First-principles data

product complex for the gas-phase protonolysis reaction TiH2I2 + H2 → TiH3I + HI, multiplicity: singlet by ωB97X-D3(BJ) → Ti-I distance (bond that the reaction breaks) 2.79 Å, Ti-I Mayer bond order (bond that the reaction breaks) 0.52, H-H distance (bond that the reaction breaks) 3.31 Å, H-H Mayer bond order (bond that the reaction breaks) 0.00, Ti-H distance (bond that the reaction forms) 1.68 Å, Ti-H Mayer bond order (bond that the reaction forms) 0.97